Q: What does r2SCAN give for Zn_Au in Au1 La1 Si3 Y1 [Fmmm, no. 69] (substitution level 1/4)?
A: The substitutional energy is 0.97 eV.

Task: estimate the r2SCAN result for the (112̄0) surface plane of Co1 Ni3 Pt1 [R3m, no. 160] (film 7.7 angstroms in thickness) (remark: doubtful: it includes the strain energy of another functional's geometry).
Answer: surface energy γ 2.11 J/m2

Task: estimate the PBEsol result for Cd1 Te2 Zn1 [Cm, no. 8].
Answer: orientationally averaged effective hole mass (harmonic average) 0.195 m_e

Task: estimate the HSE06 result for the (101) surface of CaPd2Au4 [I4/mmm] (12.7 Å film) (remark: doubtful: it includes the strain energy of another functional's geometry).
Answer: surface energy γ 1.03 J/m2